Compound & Symmetry & System & Functional & Remark & Result \\
\hline
amorphous Ga-Zn oxide (Ga:Zn = 2:1) & - & Ga atom (neighbours O at 1.78, 1.82, 1.89 and 2.00 Å; nearest metal Ga at 2.75 Å; 2.42 Å from the defect) at an O vacancy (charge +1; the missing O was bonded to 2 Ga and 1 Zn; nearest metals Ga at 1.5 Å, Zn at 2.3 Å, Ga at 2.4 Å, Ga at 3.0 Å and Ga at 3.1 Å) & HSE06 on r2SCAN geometries & not checked against measurements; a learned potential made the glass; this method's Ga and In couplings were 30 to 70% too small in two measured radicals; the isotropic part lacks core polarization; this form is never the stable one in HSE06 & A$_{iso}$(⁶⁹Ga) 24.0 MHz; ⁶⁹Ga principal HFCC (smallest in magnitude) 12.9 MHz; principal value of A(⁶⁹Ga) with the second-largest magnitude 13.0 MHz; ⁶⁹Ga hyperfine coupling A$_{zz}$ (largest-magnitude principal value) 46.1 MHz \\
α-Al$_2$O$_3$ (0001) (hydroxylated, bridging OH: 15.3 nm⁻²) & - & I atom (in HfI3; bonded to Hf; accepting 2 H bonds from O; one of 3 alike) of the adsorbed product of the step O-H* + HfI4 → O-HfI3* + HI, 0.73 nm⁻² coverage & r2SCAN ΔSCF on r2SCAN+rVV10 geometries & its lab check passed, but had no case like this; the product may have lower forms & BE(I 3d5/2) relative to E$_{vac}$ of the surface prior to adsorption (single-line experimental calibration) 623.24 eV \\
Ru & P63/mmc & free-standing 1.07 nm thick (0001) film, 5 atomic layers, with 7.9 H atoms/nm² adsorbed in an ordered layer on the top face & PBEsol on rescaled r2SCAN geometries & not checked against measurements & [E(slab + n H) − E(slab) − (n/2) E(H$_2$)]/n without ZPE -0.80 eV \\
adsorbed Ge monomer on clean θ-TaN(0001) (Ta-terminated) & - & - & transition-state theory on RPBE with rev-vdW-DF2's prefactor & the same calculation in r2SCAN+rVV10 missed its lab check on barriers & jump rate per path along the easiest diffusion direction at 25 °C 1.4e+07 s⁻¹; jump rate per path along the easiest diffusion direction at 100 °C 1.6e+08 s⁻¹; jump rate per path along the easiest diffusion direction at 250 °C 2.7e+09 s⁻¹; jump rate per path along the easiest diffusion direction at 400 °C 1.3e+10 s⁻¹ \\
HfO$_2$ on InP(001) with In termination & - & O atom (bonded to 4 Hf at 2.17 to 2.28 Å; 1.7 Å into the amorphous HfO2 from the interface) in a stack & HSE06 & one small model of the interface & ground-state O partial charge from intrinsic atomic orbitals -0.81 e \\
clean Cu(111) surface & - & inhibitor layer of (dimethylamino)dimethyl(octyl)silane (bound by SiMe2(nOct)(NMe2) → SiC12H28N* + ½ H2), 1.48 nm² of surface per supercell & r2SCAN+rVV10 & this method missed its lab check on layers' densities and losses & saturation coverage, until sites run out or further molecules gain over 0.6 eV less than the first 1.3 molecules per nm² \\
perovskite CaTiO3 & - & (001) film at -3% biaxial strain, space group Pm & PBEsol & not checked against measurements & minimum Γ-point optical phonon wavenumber (20-atom cell, without LO/TO splitting) 122 1/cm; frequency of the hardest optical Γ mode in the 20-atom cell with no LO-TO correction 836 1/cm \\
gaseous MnS2 & - & name: manganese disulfide & ωB97X-D3(BJ) & - & Mn(center)–S(ligand) distance 2.201 angstrom; angle between two Mn–S bonds 180 ° \\
conversion of Zn(OH)(OZn(OH)(H$_2$O)$_2$)(H$_2$O)$_2$ into Zn(OH)(ONH$_2$)(H$_2$O)$_2$ and Zn(OH)$_2$(H$_2$O)$_2$ by reaction with NH$_2$OH in water & - & undissociated species, c = 1 mol/L, pure H2O as implicit solvent only & ωB97M-V/C-PCM//B3LYP-D4 & checked against only a few measurements & G(products) − G(reactants) at 25 °C 72.7 kJ/mol \\
amorphous InGaZnO_x (In/Ga/Zn molar ratio 1/1/2) & - & Ga atom (neighbours O at 1.85, 1.86 and 1.88 Å; H at 1.70 Å; nearest metal Ga at 3.14 Å; 1.7 Å from the defect) at an O vacancy holding one H (charge +1; as H on metal; the missing O was bonded to 2 Ga and 1 Zn; nearest metals Ga at 1.8 Å, Ga at 2.1 Å, Ga at 3.2 Å, Zn at 3.4 Å and Zn at 3.4 Å) & r2SCAN & not checked against measurements; a learned potential made the glass; includes a lasting rearrangement of the glass; without the cell's charged background, about 0.2 eV higher per unit of positive charge; with the core hole its sign may differ & initial-state ΔBE(Ga 1s) vs. the Ga mean in the defect-free film 0.76 eV; change in the atom's initial-state Ga 1s binding energy on introducing the defect 0.56 eV \\
elementary step CH$_3$NCH$_2$* → CH$_2$NCH$_2$* + H* at the N/Ti-terminated (100) surface of TiN & - & - & harmonic transition-state theory on optB88-vdW//rev-vdW-DF2 & the same calculation in rev-vdW-DF2 missed its lab check on barriers & log10 k$_{fwd}$ (s⁻¹) at 200 °C 4.0; log10 k$_{fwd}$ (s⁻¹) at 300 °C 5.4; log10 k$_{fwd}$ (s⁻¹) at 400 °C 6.3; base-10 logarithm of the per-site reverse rate constant in s⁻¹ at 300 °C and unit coverages 11.2; log₁₀ of the surface reaction probability per collision from the gas phase at 300 °C -2.0 \\
zinc-blende GaAs & F-43m & interstitial Ir, net spin 2 μB at charge +1 and 1 μB at charge 0, in a metastable form at charge +1 & HSE06 & the spin is unsure; such barriers missed their lab check, and real ones can be far lower & Marcus hole-capture barrier, q = 0 0.01 eV \\
thermal ALD of RuAl on Al-terminated RuAl(100) from Ru(dmbd)(CO)3, then Al(CH3)3 & - & doses: 10 Pa for 2 s then 100 Pa for 10 s, with 5 s purges, dmbd: 2,3-dimethylbutadiene & a mean-field microkinetic model on rev-vdW-DF2 (worse than guessing on published processes) & this model missed its lab check; growth from the precursor alone may be false; the model has no sink for the precursor's carbon, so any that stays limits growth; no growth of RuAl, with solid C favoured; that may be false, as this functional puts deposition too far uphill; not yet steady & net Al growth per cycle at 200 °C 0.012 atoms/nm²; net Ru growth per cycle at 200 °C 0.00 atoms/nm²; net Al growth per cycle at 300 °C 0.033 atoms/nm²; net Ru growth per cycle at 300 °C 0.00 atoms/nm² \\
amorphous InGaZnO_x (In/Ga/Zn molar ratio 3/1/1) & - & O atom (bonded to 3 In; 2.98 Å from the defect) at interstitial H (charge -1; as a hydroxyl; nearest metals In at 2.6 Å, In at 2.6 Å, In at 3.2 Å, Ga at 3.3 Å and Zn at 3.7 Å) & HSE06 on r2SCAN geometries & such values missed their lab check; a learned potential made the glass; metals trap two of the electrons, and in HSE06 such forms are almost never as stable as charge +1 & ¹⁷O quadrupole coupling C_Q (eQV_zz/h) 5.42 MHz \\
OH-terminated amorphous TiO$_2$ (4.1 OH nm⁻²) & - & reaction O-H* + Ru(chd)(CO)3 → O-Ru(CO)3(chd·H)* (Ru(chd)(CO)3 = tricarbonyl(1,3-cyclohexadiene)ruthenium), 1.46 nm² of surface per supercell & HSE06-D3(BJ)//r2SCAN+rVV10 & not checked against measurements; one patch of a glass that a learned potential made & ΔE$_{rxn}$ (separated reactants → adsorbed products) -1.10 eV \\
Mo growth on Mo(110) by thermal ALD, half-cycle A: Mo(CO)6, half-cycle B: CH3CH2OH & - & doses: 10 Pa for 2 s then 100 Pa for 10 s, with 5 s purges & a mean-field microkinetic model on r2SCAN+rVV10//rev-vdW-DF2 (worse than guessing on published processes) & this model missed its lab check; the model has no sink for the precursor's carbon, so any that stays limits growth; saturation is unsure, as dense layers rebuild the surface; no growth of Mo, with solid C favoured; that may be false, as this functional puts deposition too far uphill & net Mo growth per cycle at 100 °C 0.0061 atoms/nm² \\